Simulation summary

r2SCAN meta-GGA run on Ni3Be2Si4 in P-3m1, trigonal finished: E_form = -0.29 eV atom⁻¹